| Compound | System | Method | P-Ge distance at the transition state (a bond that the reaction forms) [Å] | Si-Ge distance at the transition state (a bond that the reaction forms) [Å] | P-Si distance at the transition state (a bond that the reaction breaks) [Å] | Lower bound on the transition state's imaginary frequency [cm-1] |
|---|---|---|---|---|---|---|
| 2×2 adatom structure of clean Ge(111) | reaction P(SiH3)3(g) → P(SiH3)2* + SiH3* (dissociative adsorption; P(SiH3)2 goes to the Ge adatom and SiH3 to the Ge rest atom) at an adatom and the nearest rest atom (bare Ge and bare Ge), 1.66 nm² surface cell | r2SCAN+rVV10 | 2.50 | 3.00 | 2.34 | 60 |